Calculated properties

[r2SCAN+rVV10] RePt3 (space group R-3m, #166): total magnetic moment per atom = 0.00 μB per atom
[r2SCAN+rVV10] AlSbSe4 (space group I222, #23): cell volume per atom = 31.0 Å^3/atom
[r²SCAN] Pm2Zr2O7 (space group Fd-3m, #227): crystal density = 6.42 g/cm³, E_hull (compound itself excluded from the hull) = -13 meV atom⁻¹
[r²SCAN] Li3Ag2Sc3In2O10 (space group P-3m1): total magnetic moment per atom = 0.00 μB per atom